Calculated properties

| Crystal | Symmetry | Functional | Result |
|---|---|---|---|
| Nb2AuAl | I4/mmm, #139 | r2SCAN | C11 203 GPa; C12 196 GPa; C13 122 GPa; C33 281 GPa; C44 111 GPa; C66 62.2 GPa |
| BaCoTe2O8 | C2/m | r2SCAN+U | C11 47.1 GPa; C12 25.7 GPa; C13 24.0 GPa; C22 116 GPa; C23 44.2 GPa; C33 71.0 GPa |
| La4AgAl | P4/mmm | r2SCAN | calculated bandgap 0.00 eV |
| SrCd3Ti4O12 | Im-3, #204 | r2SCAN shifted to the HSE06 gap | static refractive index n(0) 2.35; ε_∞ 5.50; 589 nm refractive index 2.46; Abbe number 16; energy at which direct absorption first reaches 1 per micrometre 3.70 eV; calculated offset of the absorption onset above the band gap 0.10 eV |
| Nd5Ru19P12 | P-62m, #189 | r2SCAN | bulk resistivity times mean free path along the axis where the product is largest 75.7 ×10⁻¹⁶ Ω m² |
| TaV | P63/mmc, #194 | r2SCAN | CIELAB lightness L* 83; colour parameter a* -1; CIELAB b* (+ yellow, − blue) -1; CIELAB chroma 1 |
| Sr2ZrTiO6 | P4mm, #99 | r2SCAN shifted to the HSE06 gap | refractive index at 589 nm (E ⊥ c) 2.12; n (E ∥ c, λ = 589 nm) 2.11 |
| TlScP2Se7 | C2 | HSE06 | calculated bandgap 2.26 eV |
| ordered Mg0.5Zn2.5Au2 | C2/m, #12 | r2SCAN | average Bader volume per Mg atom 5.7 Å³; average Bader volume per Au atom 22.4 Å³; average Bader volume per Zn atom 12.9 Å³ |
| Ba3FeIr2O9 | P63/mmc, #194 | r2SCAN+U | μ_Fe 3.93 μB; μ_Ir 0.71 μB |
| HgCdGeSe4 | I-4, #82 | r2SCAN + spin-orbit coupling | valence-band spin-orbit splitting Δ_SO 0.34 eV; valence-band spin splitting 0.00 meV; k-linear spin-splitting coefficient of the valence band 0.19 eV Å; conduction band spin-splitting energy 0.00 meV |
| Mg2Au6Al | P42/mnm, #136 | r2SCAN | calculated band gap in the presence of spin-orbit coupling 0.00 eV |
| MgAu2Al2 | Pmmn, #59 | r2SCAN | formation energy from the elements -0.49 eV atom⁻¹ |
| YNiPdGe2 | I-4m2, #119 | r2SCAN | bulk elastic modulus 125 GPa |
| K4ZnF6 | R-3c | r2SCAN | m_h* (ab plane) 20 m₀; effective mass of holes in the c direction 16 m₀ |
| DyCu4Au | F-43m | r2SCAN | average Bader volume per Dy atom 14.7 Å³; average Bader volume per Cu atom 12.9 Å³; average Bader volume per Au atom 21.4 Å³ |